First-principles data

compound  space group  system  method  remark  result
CeSm2Ru2  C2/c  (1 0 0)-oriented surface  DFT (r2SCAN)  -  surface energy 1.26 J m-2
DyMn3Co2  Cmmm  -  DFT (r2SCAN)  -  crystal density 8.02 g/cm³; decomposition energy (negative if stable) 131 meV/atom; electronic density of states at the Fermi level N(E_F) 0.54 per eV per atom
Mn5Al2Si3  P4mm  -  DFT (r2SCAN)  -  crystal density 5.12 g/cm³; decomposition energy (negative if stable) 93 meV/atom; cohesive energy 3.99 eV per atom; electronic density of states at the Fermi level N(E_F) 0.44 per eV per atom
K9SrMo5TcO24  P1  -  an optimally tuned hybrid with spin-orbit coupling  -  computed energy gap 5.87 eV
ZnAl2TaS6  P2/c  -  r2SCAN+rVV10  -  V/N 18.4 Å³ per atom
GdInO2  C2/m  -  DFT (r2SCAN)  -  crystal density 7.63 g/cm³; decomposition energy (negative if stable) 69 meV/atom; cohesive energy 5.67 eV per atom; electronic density of states at the Fermi level N(E_F) 0.09 per eV per atom
PdCu2Bi  P1  -  r2SCAN+rVV10  -  computed energy gap 0.00 eV
DyMn4Si2  P42/mnm  -  DFT (r2SCAN)  -  B_0 81 GPa
Au3AlO4  P-1  -  DFT (r2SCAN)  -  modulus of rigidity 46 GPa; Young's modulus 125 GPa
BaDyFe4O7  P1  -  r2SCAN+U+rVV10  4f moments left out; the magnetic order is undecided  net magnetic moment μ 0.08 μB per atom
ZrRuS4  Pnma  no spin  r2SCAN+rVV10  -  formation enthalpy -1.05 eV per atom
Nb3N4  Cmcm  no spin  DFT (r2SCAN)  -  crystal density 6.92 g/cm³; cohesive energy 6.69 eV per atom; electronic density of states at the Fermi level N(E_F) 0.216 per eV per atom